* As incorporated in place of trivalent Si (bonded to three O) near the interface between SiO₂ and basal-plane 4H-SiC, 4.6 Å into the amorphous SiO2 from interface 1, the Si face, (0001), of 4H-SiC against SiO2: HISS (remark: one site in one model; shallow levels aren't counted) charge state stable throughout the bandgap of 4H-SiC 0.00 e